First-principles data

## reaction Ru(EtCp)2* → Ru(cyclo[C(CHCH3)CHCHCHCH])(EtCp)* + H* on Ru(10-11)
optB88-vdW//rev-vdW-DF2 results
remark: this method puts whole depositions too far uphill
energy of reaction with all species adsorbed separately: -2.77 eV